Calculated properties

gaseous GeF4(PMe3), name: tetrafluoro(trimethylphosphine)germanium by binary-encounter-Bethe (BEB) theory on G0W0 levels//ωB97X-D3(BJ) (remark: not checked against measurements) -> total ionization cross section at an incident electron energy of 100 eV 19.2 Å², total ionization cross section at an incident electron energy of 200 eV 16.2 Å², total ionization cross section at an incident electron energy of 500 eV 10.0 Å², total ionization cross section at an incident electron energy of 1000 eV 6.19 Å²